DFT results

At the HSE06 ΔSCF on r2SCAN+rVV10 geometries level, an N atom (in C6H18HfN3; bonded to 2 C and Hf, and to Hf of the surface; one of 2 alike) of the adsorbed product of the step O-H* + HfCp(NMe2)3 → O-Hf(NMe2)3* + CpH on HfO2(-111) (monoclinic, hydroxylated, 2.3 terminal OH nm⁻² + 2.3 bridging OH nm⁻²) (surface coverage 0.76 nm⁻²) (remark: not checked against measurements; the product may have lower forms) shows a BE(N 1s) − BE(N 1s of N bound to 2 C and one Hf in gas-phase HfCp(NMe2)3) of 0.22 eV.
At the HISS level, interstitial Rh in α-Al2O3 (R-3c) (net spin 2 μB at charge +1 and 1 μB at charge 0) shows a configuration coordinate displacement ΔQ for the +1/0 transition of 5.61 amu^½ Å and a maximum displacement of any atom between the q = +1 and q = 0 geometries of 0.47 Å.
According to optB88-vdW//rev-vdW-DF2, the reaction Rh(cod)(Cp)* + O* → Rh(cod)* + cyclo[CH(O)CHCHCHCH]* on Rh(111) (cod: 1,5-cyclooctadiene) (remark: the same calculation in rev-vdW-DF2 missed its lab check; only an estimate, as no saddle converged) has a transition-state energy relative to the separately adsorbed reactants of 0.97 eV.
At the B2GP-PLYP-D3(BJ)//ωB97X-D3(BJ) level, gaseous InMe3(PMe3) (name: trimethyl(trimethylphosphine)indium) (remark: not checked against measurements) shows a first vertical ionization energy of 8.10 eV and an adiabatic ionisation energy of 7.10 eV.
According to HSE06 on r2SCAN geometries, an O atom (bonded to 1 In and 3 Zn; 3.63 Å from the defect) at interstitial H (charge +1; as a hydroxyl; nearest metals Ga at 2.4 Å, Ga at 2.5 Å, In at 2.5 Å, In at 2.6 Å and Zn at 3.3 Å) in am-InGaZnO4 (remark: such values missed their lab check; a learned potential made the glass) has a ¹⁷O quadrupolar coupling constant C_Q of 1.98 MHz.
According to rev-vdW-DF2//r2SCAN+rVV10, the reaction O-H* + Mo(PhEt)2 → O-Mo(PhEt)(PhEt·H)* (Mo(PhEt)2 = bis(ethylbenzene)molybdenum) on amorphous SiO2 with 4.1 OH per nm² (1.45 nm² cell) (remark: not checked against measurements; one patch of a glass that a learned potential made; the slab has a lower form) has an annealed-surface reaction energy, separated reactants to adsorbed products of -1.01 eV.
At the transition-state theory on r2SCAN+rVV10 level, HfCl4 adsorbed on a full inhibitor layer of pyridine (bound by pyridine → C5H4N* + ½ H2; 4.5 per nm²), less one molecule per cell, on clean (100) surface of TiN (1.78 nm² supercell) (remark: not checked against measurements; with estimated vibrations) shows an Arrhenius activation energy of molecular desorption at 250 °C of 1.13 eV, a log10 of the desorption prefactor of the molecularly adsorbed species in s⁻¹ at 250 °C of 18.0, a base-10 logarithm of the rate constant for desorption of the intact molecule in s⁻¹ at 150 °C of 4.5, a base-10 logarithm of the rate constant for desorption of the intact molecule in s⁻¹ at 250 °C of 7.1 and a base-10 logarithm of the rate constant for desorption of the intact molecule in s⁻¹ at 350 °C of 8.8.
At the HSE06 ΔSCF on r2SCAN+rVV10 geometries level, a Si atom (bonded to N and 3 C; one of 2 alike) of intact adsorbed SiMe3(NHSiMe3) on bare (-111) surface of monoclinic ZrO2 (surface coverage 0.75 nm⁻²) (remark: its lab check passed, but had no case like this; at best metastable, as a reacted form is lower) shows a Si 2p3/2 core ionization energy (relative to the vacuum level of the surface with no adsorbate, calibrated using one experimental peak) of 106.05 eV.